Calculated properties

compound, symmetry, system, method, remark, result
the reaction AlI3* → AlI2* + I* on Al-terminated γ-TiAl(110) precovered with 8.8 Cl per nm², -, 1.37 nm² cell, harmonic transition-state theory on r2SCAN+rVV10//rev-vdW-DF2, "the same calculation in rev-vdW-DF2 missed its lab check on clean surfaces' barriers; the surface itself rearranges; the layer rearranges into a higher form than its reference, and a lower one may exist; the layer has a lower arrangement that the search missed; the search may have missed a lower arrangement of the layer; may include a further rebuilding of the surface; the layer is metastable; the slab's lower magnetic state isn't used; may be too fast, as any rise to the separated fragments isn't counted", log10 of the forward rate constant in s⁻¹ (200 °C) 5.5; log10 of the forward rate constant in s⁻¹ (300 °C) 6.8; log10 of the forward rate constant in s⁻¹ (400 °C) 7.6
transition state for boron diffusion into ferromagnetic nickel(111), -, "2.1 B/nm², most stable surface site ↔ most stable subsurface site within the top 2.15 Å", rev-vdW-DF2, -, height of B above the clean surface's top atoms 0.83 Å; distance from B to the nearest Ni 1.77 Å; Bader charge of B 0.19 e; change in the slab's magnetic moment -1.8 μB
"bare Si(100), with buckled dimers (p(2×2))", -, "band of the Si-Cl stretch of Cl bonded to Si (one mode per cell) at the reacting site after the step HfCl4 → HfCl3* + Cl*, 1.2 nm² cell", DFT-PBEsol, the product may have lower forms, harmonic wavenumber 520 cm-1
GaP, -, "V_Ga-mediated Zn_Ga diffusion, path: the lowest for long-range travel, charge -4", DFT-r2SCAN, the pair may not be bound; a rival form or path lies close; not checked against measurements, migration barrier at a hydrostatic volume change of -1.5% 2.036 eV; migration barrier at a hydrostatic volume change of +1.5% 2.027 eV; migration barrier at -2% biaxial strain in the (001) plane in the most favourable orientation 1.852 eV; migration barrier at +2% biaxial strain in the (001) plane in the most favourable orientation 1.893 eV; migration barrier at -1% strain under uniaxial stress along [110] in the most favourable orientation 1.973 eV; migration barrier at +1% strain under uniaxial stress along [110] in the most favourable orientation 2.003 eV
gaseous WO2(NH2), -, name: amidodioxotungsten, binary-encounter-Bethe (BEB) theory on G0W0 levels//ωB97X-D3(BJ), not checked against measurements, peak total electron-impact ionization cross section 10.6 Å²; electron energy at the peak of the ionization cross section 84 eV
Ge, -, "defect pair of a substitutional B atom and a substitutional Bi atom (BGe–BiGe), at the measured lattice, charge 0, atom: Bi with 1 B at 2.41 Å and 3 Ge at 2.70 Å, part of the defect", DFT-r2SCAN, -, Bader charge of Bi (ground state) 0.14 e
4H-SiC, -, "defect pair of As at the Si position and a C-on-Si antisite defect (AsSi–CSi), 4H, q = +1, Si site (4 × C at 1.88–1.89 Å)", DFT-r2SCAN, -, Bader charge of C (one atom 3.0 Å from the defect's centre) -1.98 e; Bader charge of C (one atom 3.3 Å from the defect's centre) -2.23 e; Bader charge of Si (one atom 3.4 Å from the defect's centre) 2.70 e; Bader charge of Si (mean over 3 atoms 4.0 Å from the defect's centre) 2.71 e; Bader charge of Si (one atom 4.5 Å from the defect's centre) 2.71 e
amorphous InGaZnO4 with 6.9 OH per nm², -, "band of the rock of CH3 bonded to Ga (2 modes per cell) at the reacting site after the step O-GaMe2* + H2O → O-GaMe(OH)* + CH4 (earlier: GaMe3 binds at O-H and loses Me as CH4), 1.2 nm² cell", rev-vdW-DF2, "not checked against measurements; one small patch, and a learned potential made the glass; the product may have lower forms", "infrared intensity (per cell, field normal to the surface) 22 km/mol"
clean anatase TiO2(101), -, "surface Ti atom (bonded to 5 O, and to N of the adsorbate; 0.8 Å below the adsorbate-free surface's top heavy atom) beside intact adsorbed aniline, coverage 0.86 × 10¹⁴ cm⁻²", r2SCAN on r2SCAN+rVV10 geometries, -, Bader charge of Ti (ground state) 2.28 e
reconstructed amorphous SiO2 with F, -, "one impact of a neutral 50 eV Ar atom, 0 K slab, normal-incidence trajectory whose line lies 0.56 Å from F 1.4 Å under the top and 0.92 Å from Si 2.3 Å under the top, taken at the projectile's force maximum", r2SCAN+rVV10 on r2SCAN geometries, "not checked against measurements; one trajectory, not a mean; a learned potential made the glass", potential energy (relative to the slab at rest and the projectile far away) 15.71 eV
glassy La2Si2O7, -, "reaction La-O + CH3OH → La-OCH3 + H-O of one molecule with one La-O bond, one representative bond of length 2.74 Å between the attacked La (bound to 7 O) and the departing O (bound to 4 La, at 94°, 105° and 133° to the bond)", r2SCAN+rVV10, this method missed its lab check on reaction energies; a learned potential made the glass; other bonds change too; the search is unsure in glasses with a metal, "reaction energy (from the free gas and the empty glass, negative if favourable) 0.60 eV"
silicon vacancy (V_Si) in the vicinity of the Si(001)-Al2O3 interface, -, "0.4 Å into the Si from interface 2, the lower (001) face of Si against Al2O3, at a site bonded to 2 O + 2 Si", DFT-HSE06, one site in one model; one charge is only metastable; includes a wider rearrangement of the stack; the carrier is trapped on other atoms nearby; its rebonding leaves an atom further out short of a bond; not converged with the cell's size; this method missed its lab check, transition level above valence band of amorphous Al2O3 (+1/0) 3.18 eV; transition level below conduction band of amorphous Al2O3 (+1/0) 2.26 eV
gaseous IrF(CO)3, -, name: tricarbonylfluoroiridium, binary-encounter-Bethe (BEB) theory on G0W0 levels//ωB97X-D3(BJ), not checked against measurements, total electron-impact ionization cross section at 70 eV 15.8 Å²; total electron-impact ionization cross section at 100 eV 16.1 Å²; total electron-impact ionization cross section at 200 eV 13.7 Å²; total electron-impact ionization cross section at 500 eV 8.58 Å²; total electron-impact ionization cross section at 1000 eV 5.34 Å²
grain-boundary diffusion of interstitial O along the Σ5 (310)[001] STGB of CsCl-type RhAl, -, -, RPBE, not checked against measurements, segregation energy from the same defect in bulk RhAl (negative if bound) -2.57 eV
BN, -, "recoiling B atom, hexagonal BN structure, bonded to 3 N, 192-atom cell at 0 K, at r2SCAN+rVV10's lattice, kicked along [-1 0.31 0.69 0.57], 47° from pointing at a bonded neighbour, on a line that passes 0.8 Å from the N atom 4.0 Å ahead, one trajectory after a recoil of 42.8 eV", PBEsol on r2SCAN geometries, not checked against measurements, potential energy over the perfect crystal's (at the trajectory's highest frame) 32.38 eV
interstitial oxygen near the interface between amorphous Al2O3 and the underlying amorphous SiO2, -, "on the a-Al2O3 side, 5.5 Å from interface 2, bonds: 1 O at charge +2, 2 Al at charge -2", DFT-HSE06, one site in one model; includes a wider rearrangement of the stack; not converged with the cell's size; this method missed its lab check, transition level above valence band of amorphous Al2O3 (+1/0) 1.61 eV; transition level below conduction band of amorphous Al2O3 (+1/0) 3.83 eV; transition level above valence band of amorphous SiO2 (+1/0) 2.10 eV; transition level below conduction band of amorphous SiO2 (+1/0) 5.37 eV
−3.0% biaxially strained Si(001)-2×1 with H termination, -, "neutral In atom on Si's site, lateral cell size 2.22 nm²", HSE06-D3(BJ)//r2SCAN+rVV10, "its electronic state is in doubt; its k-points omit Γ, so the gap may be too wide", "theoretical gap of the thin slab with its surface states (with In in the fourth atomic layer (between the dimer rows)) 0.34 eV; highest occupied level of the slab (with In in the fourth atomic layer (between the dimer rows), relative to vacuum) -4.93 eV; lowest unoccupied level of the slab (with In in the fourth atomic layer (between the dimer rows), relative to vacuum) -4.60 eV; theoretical gap of the thin slab with its surface states (with In in the fourth atomic layer (under a dimer row)) 0.31 eV; highest occupied level of the slab (with In in the fourth atomic layer (under a dimer row), relative to vacuum) -4.94 eV; lowest unoccupied level of the slab (with In in the fourth atomic layer (under a dimer row), relative to vacuum) -4.63 eV"
oxygen vacancy near the Al2O3/Ge(001) interface, -, "in a-Al2O3 at a distance of 0.4 Å from interface 1, where the upper Ge(001) surface meets Al2O3, position coordinated to 1 Al and 2 Ge", HISS, one site in one model; one charge is only metastable; includes a wider rearrangement of the stack; the carrier is trapped on other atoms nearby; its rebonding leaves an atom further out short of a bond; not converged with the cell's size; the same calculation in HSE06 missed its lab check, transition level above valence band of Ge (0/-1) 1.72 eV; transition level above valence band of Ge (0/-2) 1.25 eV
the aqueous cleavage of the Si-O bond of SiF3-OSiH3 (a cluster model of SiO2) by HF2⁻, -, "1 further explicit water, etchant at 1 mol/L, associative path", B3LYP-D4/C-PCM, this method missed its lab check; with so few waters the barrier may be far off, Gibbs energy rise at 25 °C (between the two points that set ωB97M-V's barrier) 38.4 kJ/mol
a-In-Ga-O (cation ratio In:Ga = 3:1), -, "O atom (bonded to 2 In and 1 Ga; 3.00 Å from the defect) at interstitial H (charge -1; as H on metal; nearest metals In at 1.7 Å, In at 2.1 Å, In at 2.9 Å, Ga at 3.0 Å and In at 3.6 Å)", LAK on r2SCAN geometries, such values missed their lab check; a learned potential made the glass; usually not the lowest form at this charge; includes a lasting rearrangement of the glass, quadrupole coupling C_Q of ¹⁷O 4.54 MHz
shorted metal/ferroelectric/metal capacitor with a tetragonal PbTiO3 (001) film (space group P4mm) between a SrO-ended SrRuO3(001) bottom contact and an Au(001) top contact, -, "17 cation planes terminated by TiO2, cubic perovskite SrRuO3 and fcc Au electrodes strained to the film, abrupt, single domain, P pointing away from the top electrode", TASK on r2SCAN+rVV10 geometries, "the same calculation in HSE06 missed its lab check; the top electrode is strained by up to 5.7%; sensitive to the k-mesh; carriers spilled into the film in r2SCAN+rVV10, so barriers and fields reflect a pinned band edge, not the interface", electron barrier (interface that the polarization points away from) 1.14 eV; electron barrier (interface that the polarization points toward) -0.35 eV; hole barrier (interface that the polarization points away from) 1.33 eV; hole barrier (interface that the polarization points toward) 2.82 eV
amorphous 1:4:1 indium-gallium-zinc oxide, -, "O atom (neighbours Ga at 1.86 Å (which has 4 O), Ga at 1.87 Å (4 O), In at 2.18 Å (5 O)), sample 3, generated by quenching, no defect introduced, smeared by 1 eV, energy axis anchored to the peak position measured for ZnO", r2SCAN with a full core hole, not checked against measurements; a learned potential made the glass, peak cross-section of the O K-edge absorption (1st of 4 peaks) 1.09 Mb; peak cross-section of the O K-edge absorption (2nd of 4 peaks) 1.07 Mb; peak cross-section of the O K-edge absorption (3rd of 4 peaks) 0.96 Mb; peak cross-section of the O K-edge absorption (4th of 4 peaks) 0.41 Mb
(CH3)2NNH2(ads) → CH3N(CH2)NH2(ads) + H(ads) on Me-amd-precovered (2.5 nm⁻²) Rh(111), -, "1.57 nm² cell, Me-amd: N,N'-dimethylacetamidinate", rev-vdW-DF2, this method missed its lab check on clean surfaces' barriers, activation barrier from the adsorbed reactant 0.63 eV
the reactant complex of the gas-phase silylation InF3 + SiH2Cl2 → In(SiHCl2)F2 + HF, -, singlet, r2SCAN-D4//ωB97X-D3(BJ), not checked against measurements, enthalpy at 298 K relative to the separated reactants -60.6 kJ/mol
clean Ru(0001) surface, -, "C atom (bonded to 3 H and C, and to Ru of the surface) of intact adsorbed Ru(acac)3, coverage 0.63 × 10¹⁴ cm⁻²", PBEsol ΔSCF on r2SCAN+rVV10 geometries, "not checked against measurements; partly dissociated, with a bond stretched by over 18%", "core-level C 1s binding-energy shift (relative to C bonded to 4 H in gaseous CH4, after adding the adsorbate-free surface's work function) -0.77 eV"
zinc-blende InP, F-43m, "interstitial P, net spin 0 μB at charge +1 and 1 μB at charge 0", DD-r2SCAN, a lower electronic state was found; one vibration describes it poorly; such values missed their lab check, "Huang Rhys factor (charge +1, from the geometry of charge 0) 55; effective phonon energy (charge +1, along the +1/0 configuration coordinate) 14 meV; effective phonon energy (charge 0, along the +1/0 configuration coordinate) 13 meV"
clean Mo(110) surface, -, "C atom (in C14H20HfO; bonded to H, 2 C and Hf, and to Mo of the surface) of reacted Hf(MeCp)2Me(OMe) (rearranged), coverage 0.65 × 10¹⁴ cm⁻²", RPBE ΔSCF on r2SCAN+rVV10 geometries, "its lab check passed, but had no case like this; other products may be lower", "core-level C 1s binding energy (from the Fermi level, calibrated to one measured line) 284.55 eV"
amorphous 1:2:1 indium-gallium-zinc oxide, -, "Ga atom (bonded to 4 O; to 5 O without the defect; 2.51 Å from the defect) at an O vacancy holding one H (charge -1; as H on metal; the missing O was bonded to 2 In, 1 Ga and 1 Zn; nearest metals Zn at 1.9 Å, In at 2.3 Å, In at 2.3 Å, Ga at 2.5 Å and In at 3.4 Å)", LAK on r2SCAN geometries, "such values missed their lab check; a learned potential made the glass; it may ionize in a larger cell; metals trap two of the electrons, and in HSE06 such forms are almost never as stable as charge +1", quadrupole coupling C_Q of ⁷¹Ga 10.7 MHz
SiCl4 adsorbed on Ni-terminated δ-Ni2Si(100) (axes b < a < c) precovered with 5.7 CO per nm², -, 1.05 nm² cell, rev-vdW-DF2, this method missed its lab check on clean surfaces; it binds differently on the clean surface, change in adsorption energy from the clean surface (positive if weaker) 0.44 eV
V_O defect in the vicinity of the interface between HfO2/SiO2 and Si0.75Ge0.25(001) coherently strained to Si, -, "0.3 Å into the Si0.75Ge0.25 from interface 1, the upper (001) face of Si0.75Ge0.25 against SiO2, total charge 0, reaction: Si-Si + H2 → Si-H + H-Si", RPBE + transition-state theory with a kT/h prefactor, one path at one site in one model; not checked against measurements, log10 of the zero-point-corrected forward rate per second (at 125 °C) -17.3; log10 of the zero-point-corrected forward rate per second (at 400 °C) -4.7; log10 of the zero-point-corrected reverse rate per second (at 125 °C) -4.5; log10 of the zero-point-corrected reverse rate per second (at 400 °C) 2.9
"hydroxylated rutile SnO2(110) (4.7 terminal OH nm⁻², 4.7 bridging OH nm⁻²)", -, "reaction O-H* + SnEt4 → O-SnEt3* + C2H6 (first ligand exchange), lateral cell area of 1.29 nm²", RPBE//r2SCAN+rVV10, not checked against measurements; sensitive to the slab's thickness, "adsorption energy before reaction (negative if bound) 0.53 eV; reaction energy (from the separated reactants to the separated products, at the best site found) -0.12 eV"
"WSi2(112) surface reaction SiH2Cl2* → SiHCl2* + H* (tetragonal structure, Si-terminated slab, 14.5 at./nm² of preadsorbed Si)", -, lateral cell area: 1.24 nm², rev-vdW-DF2, this method missed its lab check on clean surfaces' barriers; the surface itself rearranges; the layer rearranges into a lower form than its reference; an adsorbed state may be short-lived; the search may have missed a lower arrangement of the layer, activation barrier from the adsorbed reactant 0.32 eV